DFT results

Calculations on C diffusion along the Σ5 (210)[001] symmetric tilt grain boundary in fcc Rh with r2SCAN meta-GGA (remark: this method missed its lab check) yield a diffusion barrier of interstitial C along [001] of 1.14 eV and a diffusion barrier of interstitial C along [12̄0] of 1.43 eV.

With RPBE, we obtain for C diffusing along the Rh(111)/TiN(111) CSL interface (Ti termination) (commensurate 16:13 interface supercell, rotated 13.9°, TiN strained -0.4%/-0.4%) (remark: the same calculation in r2SCAN missed its lab check; an idealized interface) a diffusion barrier of interstitial C along [1̄01] of 1.98 eV and a diffusion barrier of interstitial C along [12̄1] of 1.98 eV.

With r2SCAN meta-GGA, we obtain for C diffusion along the bcc Nb Σ5[001](310) STGB (remark: this method missed its lab check) a diffusion barrier of interstitial C along [001] of 1.47 eV and a diffusion barrier of interstitial C along [13̄0] of 1.47 eV.

Calculations on C diffusion along the Σ3 (112)[1-10] symmetric tilt grain boundary in bcc W with DFT (PBEsol) (remark: the same calculation in r2SCAN missed its lab check) yield a diffusion barrier of interstitial C along [11̄0] of 2.48 eV and a diffusion barrier of interstitial C along [111̄] of 2.71 eV.

Calculations on C diffusion along the coincidence interface of Rh(111) with Al-terminated α-Al2O3(0001) (commensurate 3:1 interface supercell, rotated 30°, Al₂O₃ strained -2.2%/-2.2%) with DFT (PBEsol) (remark: the same calculation in r2SCAN missed its lab check; an idealized interface; the cell's two interfaces act on each other across the thin layer) yield a diffusion barrier of interstitial C along [1̄01] of 1.45 eV and a diffusion barrier of interstitial C along [12̄1] of 1.45 eV.

Calculations on C diffusion along the coincidence interface of Rh(111) with O-terminated α-quartz SiO2(0001) (matched at 13:4 surface cells, rotated by 13.9°, SiO2 strained by -1.5% and -1.5%) with DFT (PBEsol) (remark: the same calculation in r2SCAN missed its lab check; an idealized interface) yield a diffusion barrier of interstitial C along [1̄01] of 1.24 eV and a diffusion barrier of interstitial C along [12̄1] of 1.24 eV.